Computed values

BaFr<sub>2</sub>Cl<sub>4</sub> [I4/mmm, tetragonal] was studied in r2SCAN+SOC, where its CBM effective mass equals 0.43 m_e.
BiSnO<sub>2</sub>Cl [I4mm, tetragonal] was studied in LDA, where its CBM effective mass equals 0.25 m_e.
Ga<sub>6</sub>RuFe [Pmn2<sub>1</sub>, orthorhombic] was studied in r2SCAN+rVV10, where its CBM effective mass equals 0.79 m_e.
Ba<sub>3</sub>Se<sub>2</sub>Te [P-3m1, trigonal] was studied in N12, where its CBM effective mass equals 0.40 m_e.
BaSnWO₆ (barium tin tungsten oxide) [#149] was studied in r2SCAN, where its CBM effective mass equals 0.73 m_e.
AlAuS<sub>2</sub> [C2/c, monoclinic] was studied in rev-vdW-DF2, where its CBM effective mass equals 0.27 m_e.
CsSiS<sub>3</sub> [P-1, triclinic] was studied in PBEsol, where its CBM effective mass equals 0.88 m_e.
Within LDA, Hf<sub>2</sub>N<sub>2</sub>S [P6<sub>3</sub>/mmc, hexagonal] is found to have a CBM effective mass of 0.44 m_e.
ScInAl2N4 [C2/m] was studied in r2SCAN, where its CBM effective mass equals 0.61 m_e.
Within MGGAC, KHSe [Ama2, orthorhombic] is found to have a CBM effective mass of 0.50 m_e.
Within HSE06, TiZnF<sub>6</sub> [Fm-3m, cubic] (remark: doubtful) is found to have a CBM effective mass of 7.29 m_e.
Within r2SCAN+D4, CdLiRbSeS [C222<sub>1</sub>, orthorhombic] is found to have a CBM effective mass of 0.24 m_e.
Within PBEsol, IrRbNaKH<sub>6</sub> [F-43m, cubic] is found to have a CBM effective mass of 0.44 m_e.
ordered Cd<sub>0.125</sub>Hg<sub>0.5</sub>Zn<sub>0.375</sub>Te [R3m, rhombohedral] was studied in r2SCAN (remark: doubtful: the gap is so narrow that the bands may be inverted), where its CBM effective mass equals 0.03 m_e.
Within HSE06, Al<sub>2</sub>InAsSb<sub>2</sub> [P3m1, trigonal] is found to have a CBM effective mass of 0.10 m_e.
Within r2SCAN, CdPb<sub>3</sub>S<sub>4</sub> [Pmmm, orthorhombic] is found to have a CBM effective mass of 0.30 m_e.